A vacant silicon site in Zn₂GeSiN₄ (space group I-4) was studied in r2SCAN with HSE06 band edges (remark: further charges may be stable), where its E(0/+) - E_VBM equals 2.05 eV, its donor ionization energy (0/+) equals 1.95 eV, its E(2-/0) - E_VBM equals 3.07 eV, its E_CBM - E(2-/0) equals 0.93 eV, its E(3-/2-) - E_VBM equals 3.31 eV and its E_CBM - E(3-/2-) equals 0.69 eV.
Within HSE06, interstitial N in AlN (space group Fm-3m) is found to have an E(0/+) - E_VBM of 1.25 eV, a donor ionization energy (0/+) of 4.80 eV, an acceptor ionization energy (-/0) of 1.76 eV and an E_CBM - E(-/0) of 4.29 eV.
Within r2SCAN with HSE06 band edges, lithium substituting for magnesium in MgS (space group F-43m) is found to have an acceptor ionization energy (-/0) of 1.48 eV and an E_CBM - E(-/0) of 3.05 eV.
Within DD-RSH-CAM, interstitial Be in BeO (space group P42/mnm) (remark: further charges may be stable) is found to have an E(+/2+) - E_VBM of 8.26 eV, an E_CBM - E(+/2+) of 3.08 eV, an E(0/+) - E_VBM of 8.30 eV, a donor ionization energy (0/+) of 3.04 eV, an E(2-/0) - E_VBM of 9.26 eV and an E_CBM - E(2-/0) of 2.08 eV.
Within r2SCAN with HSE06 band edges, aluminum substituting for zirconium in Ca₂ZrTiSi₂O₁₀ (space group P-1) is found to have an E(0/+) - E_VBM of 0.97 eV, a donor ionization energy (0/+) of 4.04 eV, an acceptor ionization energy (-/0) of 1.37 eV and an E_CBM - E(-/0) of 3.64 eV.
Within r2SCAN+rVV10 with HSE06 band edges, fluorine substituting for sulfur in δ-GeS₂ (site 16d at 0 0.25 0.01) is found to have an E(0/+) - E_VBM of 1.64 eV, a donor ionization energy (0/+) of 1.71 eV, an acceptor ionization energy (-/0) of 2.02 eV and an E_CBM - E(-/0) of 1.33 eV.
Within r²SCAN, interstitial O in alpha-Al2O3 (space group R-3c) is found to have an E(0/+) - E_VBM of 0.55 eV and an E(2-/0) - E_VBM of 3.44 eV.
Within DD-RSH-CAM, S vacancy in Bi2Se2S (space group Pnma) (remark: further charges may be stable) is found to have an E(2-/2+) - E_VBM of 1.24 eV and an E_CBM - E(2-/2+) of 0.23 eV.
Within r2SCAN+rVV10 with HSE06 band edges, fluorine substituting for selenium in La₃ZnGaSe₇ (space group P6₃) (site 6c at 0.09 0.57 0.73) is found to have an E(-/+) - E_VBM of 1.52 eV and an E_CBM - E(-/+) of 0.93 eV.
Within HSE06, aluminum substituting for magnesium in MgZn₂N₂ (space group P-3m1) is found to have an E(0/+) - E_VBM of 1.45 eV and a donor ionization energy (0/+) of 0.00 eV.
Within r2SCAN with HSE06 band edges, magnesium substituting for yttrium in β-Y₂Si₂O₇ (space group C2/m) (remark: further charges may be stable) is found to have an acceptor ionization energy (-/0) of 1.67 eV and an E_CBM - E(-/0) of 4.92 eV.
Within r2SCAN with HSE06 band edges, a native oxygen interstitial in InAlO₃ (space group P6₃/mmc) (remark: further charges may be stable) is found to have an acceptor ionization energy (-/0) of 2.61 eV, an E_CBM - E(-/0) of 1.44 eV, an E(2-/-) - E_VBM of 2.65 eV and an E_CBM - E(2-/-) of 1.40 eV.
Within DD-RSH-CAM, lithium substituting for cadmium in Cd₂Sn₂AsP₃ (space group C2) is found to have an acceptor ionization energy (-/0) of 0.02 eV and an E_CBM - E(-/0) of 0.98 eV.
Within HSE06, boron substituting for tin in rutile SnO₂ is found to have an E(2+/3+) - E_VBM of 0.63 eV, an E_CBM - E(2+/3+) of 2.21 eV, an E(0/2+) - E_VBM of 1.17 eV, an E_CBM - E(0/2+) of 1.67 eV, an acceptor ionization energy (-/0) of 1.44 eV and an E_CBM - E(-/0) of 1.40 eV.
Within HSE06, As on S's site in AgAlP2S6 (space group Fdd2) (site 16b at 0.01 0.28 0.84) is found to have an E(0/+) - E_VBM of 0.48 eV, a donor ionization energy (0/+) of 2.68 eV, an acceptor ionization energy (-/0) of 1.49 eV and an E_CBM - E(-/0) of 1.67 eV.
A hydrogen interstitial in BaB₂Se₆ (space group Cmce) was studied in HSE06, where its E(-/+) - E_VBM equals 0.89 eV and its E_CBM - E(-/+) equals 1.82 eV.